Simulation summary

the reaction CH3OH* → CH3* + OH* on Ru(0001)
functional: harmonic transition-state theory on rev-vdW-DF2
remark: this method missed its lab check on barriers
log10 of the forward rate constant in s⁻¹ (200 °C): -3.3
log10 of the forward rate constant in s⁻¹ (300 °C): -0.3
log10 of the forward rate constant in s⁻¹ (400 °C): 1.8
log10 of the backward rate constant in s⁻¹ (300 °C, per site at unit coverages): -9.2
log10 of the reaction probability per collision from the gas (300 °C): -10.2